Computed values

Li4SnSiO6 [C2]
functional: r2SCAN meta-GGA
EFG V_zz (Sn): 5.77 ×10²¹ V/m²
Sn quadrupolar asymmetry parameter η_Q: 0.05
EFG V_zz (Si): -0.44 ×10²¹ V/m²
Si quadrupolar asymmetry parameter η_Q: 0.18

MnSn4Se5 [I4]
functional: r2SCAN+rVV10
elastic tensor component C16: -17.6 GPa

ScAl(BO3)2 [R-3]
functional: r2SCAN meta-GGA
density-of-states mass of conduction electrons: 8.4 m_0
effective density of states for electrons at room temperature: 6.1e+20 cm⁻³
ΔE to next CB: 0.10 eV
m_h: 2.1 m_0
hole DOS effective mass: 3.9 m_0
valence band effective density of states N_v at room temperature: 1.9e+20 cm⁻³

MnPt7Ge2Bi2 [I4/mmm]
functional: r2SCAN meta-GGA
mean atomic volume: 19.5 Å³ per atom